We ran r²SCAN on N_Sb at the (111) intrinsic stacking fault in GaSb (space group F-43m) (charge state 0) and found that its Bader charge of N (on the site nearest the fault plane) is -1.48 e, its distance from N to its nearest atom (on the site nearest the fault plane) is 2.086 Å, its Bader charge of N (far from the fault) is -1.47 e, its distance from N to its nearest atom (far from the fault) is 2.085 Å and its relaxation volume (far from the fault) is -46.9 Å³. We ran r²SCAN on interstitial N in β-Si3N4 (space group P63/m) (charge +1, on the N site with 3 Si at 1.73 Å, atom: N with 1 N at 1.24 Å and 2 Si at 1.77 to 1.86 Å, part of the defect) and found that its Bader charge of N (ground state) is -0.89 e. When an N atom (bonded to 2 C, and to Ru of the surface) of intact adsorbed pyridine on (2×2)-O/Ru(0001) (0.25 ML, hcp hollow) (coverage = 0.99/nm2) is calculated with r²SCAN on r²SCAN+rVV10 geometries, the Bader charge of N (ground state) is -1.27 e, the Bader charge of N (with the core hole, counting its charge) is -1.21 e and the adsorbate's gain of Bader electrons with the core hole (which overstates the charge transfer) is 0.79. When an N atom (in C6H18N3Si; bonded to 2 C and Si) of reacted SiH(NMe2)3 (split into C6H18N3Si (on Ir) and H (on Ir)) on adsorbate-free Ir(111) (coverage = 0.98/nm2) is calculated with r²SCAN on r²SCAN+rVV10 geometries (remark: other products may be lower), the Bader charge of N (ground state) is -1.55 e. When the Sn–vacancy complex (Sn_{Ga}–V_{N}) in α-GaN (charge +2, atom: N with 3 Ga at 1.96 to 1.97 Å and 1 Sn at 2.10 Å, 2.1 Å from the defect) is calculated with r²SCAN (remark: the vacancy's electrons may be shared out unevenly), the Bader charge of N (ground state) is -1.59 e and the change in the Bader charge of N (from the perfect crystal) is 0.02 e. When a surface N atom (bonded to 3 Al, and to C of the adsorbate; level with the adsorbate-free surface's top heavy atom) beside intact adsorbed C2H4 on bare AlN(10-10) (coverage 1.08 per nm²) is calculated with r²SCAN on r²SCAN+rVV10 geometries, the Bader charge of N (ground state) is -1.95 e and the Bader charge of N (with the core hole, counting its charge) is -1.54 e. When an N atom (bonded to 3 Si, and to Hf of the surface) of intact adsorbed trisilylamine on hydroxylated (-111) face of monoclinic-phase HfO2 bearing 2.3 terminal and 2.3 bridging OH groups per square nanometer (coverage = 0.76/nm2) is calculated with r²SCAN on r²SCAN+rVV10 geometries, the Bader charge of N (ground state) is -2.25 e, the Bader charge of N (with the core hole, counting its charge) is -1.72 e and the adsorbate's gain of Bader electrons with the core hole (which overstates the charge transfer) is 0.22. When a surface N atom (bonded to 2 H and Si; 0.4 Å below the surface's top heavy atom; one of 4 alike) of α-cristobalite SiO2(101) slab carrying 4.9 NH2 per nm² of surface is calculated with r²SCAN on r²SCAN+rVV10 geometries (remark: one of several forms of this termination; the surface is metastable, as it has a lower form), the Bader charge of N (ground state) is -1.64 e and the Bader charge of N (with the core hole, counting its charge) is -1.41 e. We ran r²SCAN on r²SCAN+rVV10 geometries on an N atom (in C4H12NSi; bonded to 2 C and Si, and to Ti of the surface) of the adsorbed product of the step SiMe2(NMe2)2 → SiMe2(NMe2)* + NMe2* on bare, unpassivated (100) TiN (coverage = 0.86/nm2) (remark: the product may have lower forms) and found that its Bader charge of N (ground state) is -1.43 e. We ran r²SCAN on r²SCAN+rVV10 geometries on an N atom (in C2H6N; bonded to 2 C, and to Ti of the surface) of the adsorbed product of the step Hf(NMe2)4 → Hf(NMe2)3* + NMe2* on pristine (110) facet of rutile-type TiO2 (coverage = 0.87/nm2) (remark: the product may have lower forms) and found that its Bader charge of N (ground state) is -1.20 e, its Bader charge of N (with the core hole, counting its charge) is -1.18 e and its adsorbate's gain of Bader electrons with the core hole (which overstates the charge transfer) is 0.42. When an N atom (in H3NSi3; bonded to 3 Si, and to Rh of the surface) of reacted trisilylamine (split into H3NSi3 (on Rh) and 6 × H (on Rh)) on adsorbate-free Rh(111) (coverage = 1.01/nm2) is calculated with r²SCAN on r²SCAN+rVV10 geometries (remark: other products may be lower), the Bader charge of N (ground state) is -2.09 e, the Bader charge of N (with the core hole, counting its charge) is -1.71 e and the adsorbate's gain of Bader electrons with the core hole (which overstates the charge transfer) is 1.09. When the F–N complex (F_{O}–N_{O}) in wurtzite ZnO (space group P63mc) (charge 0, atom: N with 4 Zn at 1.88 to 1.94 Å, part of the defect) is calculated with r²SCAN, the Bader charge of N (ground state) is -1.48 e. We ran r²SCAN on r²SCAN+rVV10 geometries on an N atom (bonded to 2 C and Si, and to Al of the surface) of intact adsorbed SiMe2(NMe2)2 on Al2O3 (amorphous, 7.2 surface OH per nm²) (coverage = 0.90/nm2) (remark: one small patch, and a learned potential made the glass; the surface is metastable, as it has a lower form) and found that its Bader charge of N (ground state) is -1.53 e, its Bader charge of N (with the core hole, counting its charge) is -1.33 e and its adsorbate's gain of Bader electrons with the core hole (which overstates the charge transfer) is 0.12. When an N atom (bonded to H and 2 C, and to Al of the surface) of intact adsorbed HNMe2 on bare, unpassivated (110) NiAl (coverage = 1.08/nm2) is calculated with r²SCAN on r²SCAN+rVV10 geometries, the Bader charge of N (ground state) is -1.31 e, the Bader charge of N (with the core hole, counting its charge) is -1.29 e and the adsorbate's gain of Bader electrons with the core hole (which overstates the charge transfer) is 0.34. We ran r²SCAN on r²SCAN+rVV10 geometries on an N atom (bonded to 2 C and Ti, and to Si of the surface; one of 3 alike) of intact adsorbed Ti(NMe2)4 on clean Si-Co-Si trilayer-terminated CoSi2(111) (coverage = 0.91/nm2) and found that its Bader charge of N (ground state) is -1.49 e, its Bader charge of N (with the core hole, counting its charge) is -1.33 e and its adsorbate's gain of Bader electrons with the core hole (which overstates the charge transfer) is 0.58. When C on N's site in BN (space group F-43m) (charge +1, atom: N with 4 B at 1.51 to 1.62 Å, 2.6 Å from the defect) is calculated with r²SCAN, the Bader charge of N (ground state) is -2.14 e and the change in the Bader charge of N (from the perfect crystal) is 0.05 e. When an N atom (bonded to H and 2 C, and to Zn of the surface; donating an H bond to O) of intact adsorbed HNMe2 on pristine am-InGaZnO4 surface (coverage = 0.86/nm2) is calculated with r²SCAN on r²SCAN+rVV10 geometries (remark: one small patch, and a learned potential made the glass), the Bader charge of N (ground state) is -1.21 e, the Bader charge of N (with the core hole, counting its charge) is -1.21 e and the adsorbate's gain of Bader electrons with the core hole (which overstates the charge transfer) is 0.22. We ran r²SCAN on r²SCAN+rVV10 geometries on an N atom (bonded to 2 C and Si; one of 2 alike) of gaseous bis(dimethylamino)dimethylsilane (SiMe2(NMe2)2) (free molecule) and found that its Bader charge of N (ground state) is -1.56 e and its Bader charge of N (with the core hole, counting its charge) is -1.32 e. When an N atom (in C8H24N4Ta; bonded to 2 C and Ta, and to Mo of the surface; N-C 1.45 to 1.47 Å, N-Ta 2.35 Å, N-surface Mo 2.19 Å) of reacted Ta(NMe2)5 (split into C8H24N4Ta (on Mo) and C2H6N (on Mo)) on adsorbate-free Mo(110) (coverage = 0.89/nm2) is calculated with r²SCAN on r²SCAN+rVV10 geometries (remark: other products may be lower), the Bader charge of N (ground state) is -1.24 e, the Bader charge of N (with the core hole, counting its charge) is -1.21 e and the adsorbate's gain of Bader electrons with the core hole (which overstates the charge transfer) is 0.70. We ran r²SCAN on the Al–N complex (Al_{In}–N_{O}) in bixbyite In2O3 (charge +1, on the In site with 6 O at 2.13 to 2.23 Å, atom: N with 1 O at 1.60 Å, 1 Al at 1.93 Å and 2 In at 2.30 Å, part of the defect) and found that its Bader charge of N (ground state) is -1.06 e. When a P dopant on a Si site (P_{Si}) in sinoite (Si2N2O) (charge -1, atom: N with 2 Si at 1.73 to 1.74 Å and 1 P at 1.76 Å, 1.7 Å from the defect) is calculated with r²SCAN, the Bader charge of N (ground state) is -2.21 e and the change in the Bader charge of N (from the perfect crystal) is 0.10 e. When an N atom (bonded to 2 C and Si; one of 2 alike) of intact adsorbed SiH(NMe2)3 on clean (010)-oriented NiSi surface (Pnma convention, b shorter than a and c) (coverage = 0.89/nm2) is calculated with r²SCAN on r²SCAN+rVV10 geometries (remark: the thin slab distorts; the surface is metastable, as it has a lower form; at best metastable, as a reacted form is lower; the hole is probably overscreened in this small cell), the Bader charge of N (with the core hole, counting its charge) is -1.32 e and the adsorbate's gain of Bader electrons with the core hole (which overstates the charge transfer) is 0.50. When N substituting for C at the (0001) single Shockley-type stacking fault, (4,2) in Zhdanov notation, in SiC (space group P63mc) (6H, Zhdanov sequence towards the Si face, q = +1) is calculated with r²SCAN, the Bader charge of N (on the site nearest the fault plane) is -2.38 e, the distance from N to its nearest atom (on the site nearest the fault plane) is 1.909 Å, the Bader charge of N (far from the fault) is -2.38 e and the distance from N to its nearest atom (far from the fault) is 1.908 Å.